According to transition-state theory on HSE06-D3(BJ)//r2SCAN+rVV10, the reaction RuO4 → RuO4* (with its Ru=O added across a bond of the surface's Si, which opens) on dried amorphous SiO2, with strained, exposed Si and 1.4 free OH per nm² (1.45 nm² cell, gas at 10 Pa) (remark: r2SCAN+rVV10 missed its lab check on sticking probabilities; its electronic state is in doubt; no saddle was found; one patch of a glass that a learned potential made; the product can fall back, so it assumes a further step that takes 1 s; the slab has a lower form) has a log10 of the net rate per site in s⁻¹, ignoring competing reactions (150 °C) of -3.1, a log10 of the net rate per site in s⁻¹, ignoring competing reactions (250 °C) of -5.0, a log10 of the net rate per site in s⁻¹, ignoring competing reactions (350 °C) of -6.3 and a log10 of the net rate per site in s⁻¹, ignoring competing reactions (450 °C) of -7.2.

According to transition-state theory on rev-vdW-DF2//r2SCAN+rVV10, the reaction N-H* + MoCl5 → N-MoCl4* + HCl at a full inhibitor layer of CF3COOH (bound by CF3COOH + NH2* → C2O2F3* + NH3; 3.4 per nm²), less one molecule per cell, on amorphous Si3N4 with 4.3 NH2 and 4.3 NH per nm² (1.16 nm² cell, gas at 10 Pa) (remark: not checked against measurements; its edge-sharing tetrahedra may be unusually reactive; one patch of a glass that a learned potential made; the slab has a lower form; with estimated vibrations) has a log10 of the net rate per site in s⁻¹, ignoring competing reactions (250 °C) of -4.4, a log10 of the net rate per site in s⁻¹, ignoring competing reactions (400 °C) of -3.7 and a log10 of the net rate per site in s⁻¹, ignoring competing reactions (550 °C) of -3.2.